First-principles data

trigonal Mg3W2Mo2N8H2 (No. 164); r²SCAN+rVV10; formation energy: -0.97 eV/atom
NiMnAl2O6 (R3); r²SCAN+U; formation energy: -2.50 eV/atom
triclinic CsRbTeCl2F4 (No. 2); r2SCAN; formation energy: -2.28 eV/atom
CaSiP2 (Fdd2); r²SCANh; formation energy: -0.81 eV/atom